elemental silicon (Si), Au substitutional adjacent to a C interstitial defect, total magnetization (μB): 0 for q = -1, 1 for q = -2 by HSE06 + one-dimensional multiphonon theory (remark: the same atoms are lower as another defect; the spin is unsure; may be a broken-symmetry spin state; such values missed their lab check badly, and real capture can be far faster) -> direct multiphonon capture cross-section at 300 K (electron capture at charge -1) 2.9e-17 cm², direct multiphonon capture cross-section at 150 K (electron capture at charge -1) 1.5e-17 cm², direct multiphonon capture cross-section at 450 K (electron capture at charge -1) 3.5e-17 cm², direct multiphonon capture coefficient at 300 K (electron capture at charge -1) 6e-10 cm³/s, activation energy of the capture cross-section near 300 K (electron capture at charge -1) 0.02 eV
indium gallium zinc oxide (InGaZnO4) (P2/m), Ga antisite on the Zn site adjacent to a vacant Zn site, ordered cation arrangement, net magnetization 1 μB (q = +2), 0 μB (q = +1) by HSE06 + one-dimensional multiphonon theory (remark: one charge is never the lowest (negative U); other routes probably dominate; such values missed their lab check badly, and real capture can be far faster) -> direct multiphonon capture cross-section at 300 K (electron capture at charge +2) 5.7e-15 cm², direct multiphonon capture cross-section at 150 K (electron capture at charge +2) 9.2e-15 cm², direct multiphonon capture cross-section at 450 K (electron capture at charge +2) 4.2e-15 cm², direct multiphonon capture coefficient at 300 K (electron capture at charge +2) 1.3e-07 cm³/s, activation energy of the capture cross-section near 300 K (electron capture at charge +2) -0.02 eV
ordered Hf0.5Zr0.5O2 (Pc), Rh dopant on a Hf site, spin-polarized, total moment 0 μB at charge state -3 and 1 μB at charge state -4, not the lowest-energy structure but a metastable one at charge state -3 by r²SCAN + one-dimensional multiphonon theory with HSE06 coupling (remark: it has rearranged away from the named sites; one charge is never the lowest (negative U); the repulsion is overstated; such values missed their lab check badly, and real capture can be far faster) -> direct multiphonon capture cross-section at 300 K (electron capture at charge -3) 6.8e-22 cm²
α-quartz silicon(IV) oxide, Mg dopant on a Si site adjacent to a Li interstitial defect, total magnetization (μB): 2 for q = +1, 1 for q = 0 by HISS + one-dimensional multiphonon theory with HSE06 coupling (remark: the spin is unsure; from an extrapolated curve; such values missed their lab check badly, and real capture can be far faster) -> direct multiphonon capture cross-section at 300 K (hole capture at charge 0) 5.4e-15 cm²
monoclinic hafnium(IV) oxide (P2_1/c), Sc dopant on a Hf site adjacent to a Cu interstitial defect, total magnetization (μB): 1 for q = +1, 0 for q = 0 by r²SCAN + one-dimensional multiphonon theory with HSE06 coupling (remark: the host also self-traps holes; from an extrapolated curve; such values missed their lab check badly, and real capture can be far faster) -> direct multiphonon capture cross-section at 300 K (hole capture at charge 0) 3.4e-16 cm²
gallium mononitride (GaN), Fe dopant on a Ga site adjacent to a vacant Ga site, total magnetization (μB): 5 for q = -1, 6 for q = -2 by HSE06 + one-dimensional multiphonon theory (remark: may be a broken-symmetry spin state; the spin is unsure; from an extrapolated curve; other routes probably dominate; such values missed their lab check badly, and real capture can be far faster) -> direct multiphonon capture cross-section at 300 K (hole capture at charge -2) 7.9e-21 cm², direct multiphonon capture cross-section at 150 K (hole capture at charge -2) 3.7e-21 cm², direct multiphonon capture cross-section at 450 K (hole capture at charge -2) 3.4e-20 cm², direct multiphonon capture coefficient at 300 K (hole capture at charge -2) 7.9e-14 cm³/s, activation energy of the capture cross-section near 300 K (hole capture at charge -2) 0.07 eV
monoclinic zirconium(IV) oxide, Zn dopant on a Zr site, total magnetization (μB): 2 for q = +2, 1 for q = +1 by r²SCAN + one-dimensional multiphonon theory with HSE06 coupling (remark: the same atoms are lower as another defect; one charge is never the lowest (negative U); the host also self-traps holes; from an extrapolated curve; such values missed their lab check badly, and real capture can be far faster) -> direct multiphonon capture cross-section at 300 K (hole capture at charge +1) 1.1e-19 cm²
β-Si3N4 (P63/m), B on Si's site next to Si on N's site, on the N site with 3 Si neighbours at a mean 1.73 Å, net spin 0 μB at charge +2 and 1 μB at charge +1 by DD-r²SCAN + one-dimensional multiphonon theory with HSE06 coupling (remark: depends on where the coupling is taken; such values missed their lab check badly, and real capture can be far faster) -> direct multiphonon capture cross-section at 300 K (hole capture at charge +1) 7.3e-21 cm²
rutile TiO2 (P42/mnm), Os on Ti's site, net spin 2 μB at charge +2 and 3 μB at charge +1 by HSE06 + one-dimensional multiphonon theory (remark: depends on the cell's size; other routes probably dominate; depends on where the coupling is taken; such values missed their lab check badly, and real capture can be far faster) -> direct multiphonon capture cross-section at 300 K (electron capture at charge +2) 8e-22 cm², direct multiphonon capture cross-section at 150 K (electron capture at charge +2) 3.7e-22 cm², direct multiphonon capture cross-section at 450 K (electron capture at charge +2) 2.3e-21 cm², direct multiphonon capture coefficient at 300 K (electron capture at charge +2) 9.8e-15 cm³/s, activation energy of the capture cross-section near 300 K (electron capture at charge +2) 0.06 eV
beta-gallium sesquioxide (C2/m), Ir dopant on a Ga site, on Ga bonded to 6 O at 2.00 Å on average, magnetization 1 μB per cell at charge +1 and 0 μB per cell at charge 0 by HSE06 + one-dimensional multiphonon theory (remark: other routes probably dominate; such values missed their lab check badly, and real capture can be far faster) -> direct multiphonon capture cross-section at 300 K (electron capture at charge +1) 1.8e-19 cm², direct multiphonon capture cross-section at 150 K (electron capture at charge +1) 1.6e-19 cm², direct multiphonon capture cross-section at 450 K (electron capture at charge +1) 3.6e-19 cm², direct multiphonon capture coefficient at 300 K (electron capture at charge +1) 4.1e-12 cm³/s, activation energy of the capture cross-section near 300 K (electron capture at charge +1) 0.03 eV
bixbyite diindium trioxide (Ia-3), Ca dopant on an In site, on In bonded to 6 O at 2.18 Å on average, magnetization 1 μB per cell at charge 0 and 0 μB per cell at charge -1 by HSE06 + one-dimensional multiphonon theory (remark: the same atoms are lower as another defect; the host also self-traps holes; from an extrapolated curve; near or past the s-wave limit, so it only shows fast capture; such values missed their lab check badly, and real capture can be far faster) -> direct multiphonon capture cross-section at 300 K (hole capture at charge -1) 8.6e-14 cm², direct multiphonon capture cross-section at 150 K (hole capture at charge -1) 1.6e-13 cm², direct multiphonon capture cross-section at 450 K (hole capture at charge -1) 5.8e-14 cm², direct multiphonon capture coefficient at 300 K (hole capture at charge -1) 4.5e-07 cm³/s, activation energy of the capture cross-section near 300 K (hole capture at charge -1) -0.02 eV